DFT results

According to r2SCAN molecular dynamics, the recoil ejection of B from the surface of free monolayer of h-BN (kick 25° from the outward normal at a random open azimuth to the B atom, which has 3 B-N bonds to the surface and is outermost, 4.06 nm² cell at 0 K) (remark: not checked against measurements) has an estimated asymptotic outward kinetic energy of B for an initial recoil energy of 21 eV of 0.66 eV, an estimated asymptotic outward kinetic energy of B for an initial recoil energy of 21.7 eV of 1.57 eV, an estimated asymptotic outward kinetic energy of B for an initial recoil energy of 23.18 eV of 3.21 eV and an estimated asymptotic outward kinetic energy of B for an initial recoil energy of 26.44 eV of 6.38 eV.